Computed values

| formula | space group | case | functional | cell volume per atom [Å3/atom] |
|---|---|---|---|---|
| Cs4BiNbCl12 | R-3m, No. 166 | - | PET-OMat-S (machine-learned potential) | 37.2 |
| Si2C3 | I-4m2, No. 119 | uniaxial strain ε = -1.2% along [001] | GFN1-xTB (tight binding) | 10.0 |
| Eu2STe | P4/mmm, No. 123 | - | PBE+U | 32.3 |
| Ga6P5As | P3m1, No. 156 | - | PBE | 21.3 |
| ZrTaTi2Si4 | Pmmm, No. 47 | - | PET-OMAD-S (machine-learned potential) | 15.4 |
| Ga2PAs | Cmm2 | -1% uniaxial strain along [100] | PET-MAD-S 1.6+D3(BJ) (machine-learned potential) | 21.0 |
| Sn5ZnO6 | P4mm | - | r2SCAN+D3(BJ) | 17.2 |
| TiIr2NbO8 | Imm2, No. 44 | - | MACE-MPA-0 (machine-learned potential) | 11.4 |